Formula & Symmetry & System & Method & Remark & Result \\
\hline
β-trisilicon tetranitride & - & silicon-on-nitrogen antisite neighboring an interstitial hydrogen atom (Si$_\text{N}$–H$_\text{i}$), N site (3 × Si, 1.73–1.74 Å), q = 0 & r2SCAN meta-GGA & such values missed their lab check & N 1s binding energy shift relative to defect-free bulk in the initial-state approximation (single atom 4.8 Å from the defect centre) 0.47 eV \\
perovskite LaScO3 & - & (111) film at 0% biaxial strain, space group Pnma, pseudocubic axes a ≤ b ≤ c, single domain at 0 K and fixed strain & GGA-PBEsol & not checked against measurements; functionals give different space groups & static relative permittivity ε$_{r}$ (lowest principal value) 30.6; middle eigenvalue of the static dielectric tensor 32.8; largest principal zero-frequency dielectric constant 33.9 \\
threefold-coordinated Si atom bonded to two Ge and one Si close to the interface between a HfO$_{2}$/SiO$_{2}$ bilayer and Si$_{0.75}$Ge$_{0.25}$(001) epitaxially strained to Si & - & 0.6 Å into the Si0.75Ge0.25 from interface 4, the lower (001) face of Si0.75Ge0.25 against SiO2, total charge 0, reaction: Si• + HF → Si-F + H & r2SCAN meta-GGA & one path at one site in one model; a route with other bond changes is lower; the released atom ends up bonded, not free; only H's modes are counted; not checked against measurements & ZPE(TS) − ZPE(initial state), H isotope -0.240 eV; zero-point correction to the forward migration or reaction barrier for ²H -0.170 eV; change in reverse barrier height due to zero-point energy, H case -0.110 eV; ΔZPE of the reverse barrier with deuterium -0.078 eV; zero-point vibrational energy (ZPVE) correction to the energy of reaction, with H -0.130 eV; ZPE(final state) − ZPE(initial state), D isotope -0.092 eV \\
gas-phase ion-pair formation e⁻ + dmamp → (CH3)2NCH2C(O)CH3⁺ + CH3⁻ + e⁻ & - & parent molecule: 1-dimethylamino-2-methyl-2-propoxyl radical & B2GP-PLYP-D3(BJ)//ωB97X-D3(BJ) & not checked against measurements & thermochemical threshold at 0 K 7.66 eV \\
zinc-blende indium monophosphide & F$\bar{4}$3m, No. 216 & iron replacing indium (FeIn), spin magnetic moments of 5 and 4 μB in charge states 0 and -1, respectively & HISS & this level is far from its measurements; such values missed their lab check & emission linewidth at 0 K for electron capture by the 0 charge state 0.15 eV; emission FWHM at 0 K for hole capture in charge state -1 0.15 eV \\
hcp Re & P63/mmc & - & LAK & not checked against measurements; the lattice has imaginary phonons at 295 K in one or more functionals & A$_{FS}$ (sum of spin-up and spin-down) 47.6 Å⁻²; ⟨v$_{F}$⟩ 7.08 ×10⁵ m/s; density of states at the Fermi level 0.671 states/(eV atom) \\
surface reaction N$_{2}$(ad) → 2 N(ad) on Mo(110) with coadsorbed NH (7.1 nm⁻²) & - & 1.12 nm² surface supercell & RPBE//rev-vdW-DF2 & the layer has a lower arrangement that the search missed; the layer rearranges into a higher form than its reference, and a lower one may exist; the search may have missed a lower arrangement of the layer; any barrier to entering the layer is left out & transition-state energy referenced to the vapour-phase reactant 0.54 eV \\
L12 Ni3Sn & Pm-3m & r2SCAN structure & r²SCAN + Boltzmann transport with a constant mean free path & this method missed its lab check; the mean Hall coefficient's sign depends on the scattering that is assumed; the bands' parts of the mean Hall coefficient nearly cancel, so unequal scattering could change even its sign & low-field ordinary Hall constant at 295 K (positive if hole-like) 3.21 ×10⁻¹⁰ m³/C \\
Ir adatom on Cu(110) & - & - & transition-state theory on PBEsol with r²SCAN+rVV10's prefactor & the same calculation in r2SCAN+rVV10 missed its lab check on barriers; the adatom is metastable, as it's lower once it enters or rearranges the surface & k$_{hop}$,2 per path, second-easiest direction (T = 25 °C) 3.8e-32 s⁻¹; k$_{hop}$,2 per path, second-easiest direction (T = 100 °C) 2.7e-23 s⁻¹; k$_{hop}$,2 per path, second-easiest direction (T = 250 °C) 3.2e-13 s⁻¹; k$_{hop}$,2 per path, second-easiest direction (T = 400 °C) 1.3e-07 s⁻¹ \\
one N atom replacing one O atom in amorphous In-Ga oxide (In:Ga atomic ratio 1:2) & - & O site originally coordinated by Ga (1.78 Å) and two In (2.05, 2.12 Å), E$_{F}$ at the CBM, referenced to ½N$_{2}$ and ½O$_{2}$ & HISS & a learned potential made the glass; not checked against measurements, and a related check on crystals missed; one site in one model & E^f (q = -1) 4.21 eV \\
gas-phase dissociative ionization e⁻ + SiF3(StBu) → SiF2(StBu)⁺ + F + 2 e⁻ & - & - & PBE0-D3(BJ)//ωB97X-D3(BJ) & not checked against measurements & thermochemical threshold at 0 K 13.79 eV \\
gas-phase dissociation TaMeCl4⁺ → TaCl4⁺ + CH3 & - & - & ωB97M-V//ωB97X-D3(BJ) & not checked against measurements & dissociation energy D_0 0.41 eV \\
neutral Al atom interacting with a neutral Re atom in vacuum & - & lowest-energy state found, μ > 0 for Re(δ+) polarity & scalar-relativistic r²SCAN & - & dipole moment μ at an interatomic distance of 0.25 Å 2.45 D; dipole moment μ at an interatomic distance of 0.3 Å 2.05 D; dipole moment μ at an interatomic distance of 0.35 Å 1.69 D; dipole moment μ at an interatomic distance of 0.4 Å 0.25 D; dipole moment μ at an interatomic distance of 0.45 Å -1.69 D; dipole moment μ at an interatomic distance of 0.5 Å 2.04 D \\
silicon (amorphous, hydrogenated, 10 at.% H, cell formula H$_{12}$Si$_{108}$) & - & one CO molecule & PBE0-D3(BJ) on r²SCAN+rVV10 geometries & not checked against measurements; a learned potential made the glass; for the intact gas, which may also react with the glass & solution energy at the most stable site (relative to the free gas, negative if bound, median of 5 cells) -0.09 eV \\
bare C54-TiSi2(001) & - & surface Ti atom (bonded to 8 Si, and to Br of the adsorbate; 0.1 Å above the adsorbate-free surface's top heavy atom) beside reacted HBr (split into Br (on Ti) and H (on Si and Ti)), coverage 0.64 per nm² & PBEsol ΔSCF on r²SCAN+rVV10 geometries & its lab check passed, but had no case like this; the thin slab distorts; the surface is metastable, as it has a lower form; other products may be lower & Ti 2p3/2 relative binding energy (substrate line set to zero) 0.80 eV \\
gaseous Rh(SiH3) & - & name: (silyl)rhodium & r²SCAN-D4//ωB97X-D3(BJ) & the singlet is spin-contaminated, so the true gap may differ much & relative electronic energy of the singlet (triplet = 0) 0.27 eV \\
low-density amorphous structure of InGaZnO$_{4}$ at 5.24 grams per cubic centimetre & - & O vacancy (charge +1; the missing O was bonded to 1 Ga and 2 Zn; nearest metals Ga at 1.5 Å, Zn at 1.8 Å, Zn at 2.1 Å, Zn at 3.4 Å and Ga at 3.6 Å) & HSE06 on r²SCAN geometries & not checked against measurements; a learned potential made the glass; this form is never the stable one in HSE06 & RMS field spread σ$_{B}$ of the whole In, Ga and H EPR hyperfine pattern about its center of gravity 42.2 mT; root-mean-square width of the entire electron spin resonance spectrum arising from indium, gallium and hydrogen hyperfine interactions (neglecting the nucleus that broadens it most) 12.2 mT; spin participation number divided by the number of atoms in the cell (N ≈ 170) 0.040 \\
inward diffusion of H at the Ni/Si-terminated NiSi(111) surface & - & axes b < a < c, 1.3 H atoms/nm², from its most stable site on the surface to that up to 2.15 Å deep, no tunneling & RPBE + harmonic transition-state theory on rescaled rev-vdW-DF2 geometries and vibrations & not checked against measurements; a lower route may have been missed & lg(k/s⁻¹) at 200 °C -1.0; lg(k/s⁻¹) at 300 °C 1.5; lg(k/s⁻¹) at 400 °C 3.3 \\
rutile titanium(IV) oxide & - & copper replacing titanium (CuTi), charge 0, spin 3/2, about C1 symmetry, nucleus: Cu with 6 O at 1.96 to 1.99 Å, part of the defect and with the most spin & r²SCAN on HSE06 geometries & transition-metal guests' couplings missed their lab check; a lower, rearranged state exists; the orbital term is left out, and may be large & dipolar ⁶³Cu hyperfine coupling A$_{dip}$ (A∥ = A$_{iso}$ + 2A_dip) -7.81 MHz \\
Ru(CH2CHCCH2)(PhEt) adsorbed on Ru(10-15) & - & PhEt: ethylbenzene & rev-vdW-DF2 & some starts fell apart, so it may be short-lived & net QTAIM charge on the adsorbate -0.79 e; adsorbate-induced work function change, one adsorbate per 1.69 nm² -0.86 eV; ω$_{max}$ of the adsorbate (harmonic) 3089 1/cm \\
gaseous TeOBr & - & name: bromooxotellurium & ωB97X-D3(BJ) & - & tellurium–oxygen distance 1.792 Å; tellurium–bromine distance 2.473 Å; Br-Te-O bond angle 104 ° \\
wurtzite aluminium nitride & P6$_{3}$mc, No. 186 & arsenic replacing aluminum (AsAl), charge -1, spin 1/2, about Cs symmetry, nucleus: Al with 4 N at 1.87 to 1.88 Å, 3.2 Å from the atom with the most spin, mean of 2 alike & DD-PBE0 on HSE06 geometries & this charge is never the stable one & ²⁷Al C$_{Q}$ 2.82 MHz; spin density integrated over the atom's Voronoi cell 0.003 electrons \\
reaction Pt(acac)2(g) + 1/2 Si2H6(g) → PtSi(s) + 2 CH3C(O)CHCCH2(g) + 1/2 H2(g) + 2 H2O(g) & - & acac: acetylacetonate & RPBE//rev-vdW-DF2 & this method missed its lab check, putting depositions too far uphill & electronic contribution to the reaction energy 0.40 eV; free energy change of the reaction at 200 °C, 1 bar of each gas -2.20 eV; free energy change of the reaction at 300 °C, 1 bar of each gas -2.71 eV; free energy change of the reaction at 400 °C, 1 bar of each gas -3.22 eV \\
alpha-gallium mononitride & - & osmium replacing gallium (OsGa), spin magnetic moments of 1 and 0 μB in charge states +2 and +1, respectively & HISS + one-dimensional multiphonon theory with HSE06 coupling & from an extrapolated curve; other routes probably dominate; such values missed their lab check badly, and real capture can be far faster & direct MPE hole capture cross section at room temperature (initial charge +1) 1.7e-22 cm² \\